CaLi4P2 in R-3m, no. 166
functional: PET-OMat-S+D3(BJ) (machine-learned potential)
volume per atom: 15.5 A^3/atom

NbLa2LiO6 in P21/c, no. 14
functional: MACE-MPA-0 (machine-learned potential)
volume per atom: 13.3 A^3/atom

Zn2Cd3S4Se in R3m, no. 160, -0.5% uniaxial strain parallel to [11-20]
functional: HSE06 hybrid DFT
volume per atom: 23.8 A^3/atom

GaAlAg2S4 in I-4, no. 82
functional: PBEsol+D3(BJ)
volume per atom: 20.2 A^3/atom